{"formula": "Sc₄Rh₈Zn₂CdGa", "sg": "I4/mmm", "xc": "DFT (PBEsol)", "remark": "doubtful", "E_mix (ref. Sc₂Rh₄ZnGa and Sc₂Rh₄ZnCd, both P4/mmm) [meV atom⁻¹]": -4.348}